At the SevenNet-l3i5 (machine-learned potential) level, monoclinic Sn2HgPb3S6 (C2/m) shows a lowest zone-centre optic mode frequency (negative when imaginary) of 24.45 cm^-1.

According to GGA-PBEsol, AcBr2I (Cmcm) has a lowest zone-centre optic mode frequency (negative when imaginary) of 40.99 cm^-1.

At the r²SCAN level, cubic Ni4PdSc (F-43m) (-1.5% uniaxial strain along [110]) shows a lowest zone-centre optic mode frequency (negative when imaginary) of 126.6 cm^-1.

According to PET-OMat-S (machine-learned potential), cubic AlIrRuZr (F-43m) has a lowest zone-centre optic mode frequency (negative when imaginary) of 181.8 cm^-1.

According to r²SCAN, cubic ZrNiF6 (Fm-3m) (-1.5% biaxial strain in the (001) plane) has a lowest zone-centre optic mode frequency (negative when imaginary) of -82.79 cm^-1.

At the r²SCAN level, rhombohedral VTaSr3O8 (R3m) (on the lattice of Sr3VAsO8) shows a lowest zone-centre optic mode frequency (negative when imaginary) of -143.1 cm^-1, an average ε_∞ of 3.582, a long-wavelength index of refraction (isotropic average) of 1.893 and a birefringence (n_e − n_o) of 0.024.

At the HSE level, CrVO4-type indium vanadate (+1.5% shear strain between [010] and [001]) shows a lowest zone-centre optic mode frequency (negative when imaginary) of 109.5 cm^-1.

According to PET-MAD-S 1.6 (machine-learned potential), tetragonal Al4GaN5 (I-4) has a lowest zone-centre optic mode frequency (negative when imaginary) of 256.2 cm^-1, a lattice thermal conductivity at room temperature, averaged over x, y and z of 95.64 W/(m·K), a lattice thermal conductivity perpendicular to the c axis at room temperature of 99.18 W/(m·K), a phonon thermal conductivity along the c-axis at room temperature of 88.58 W/(m·K) and an orientation-averaged phonon thermal conductivity at room temperature for isotopically pure material of 99.28 W/(m·K).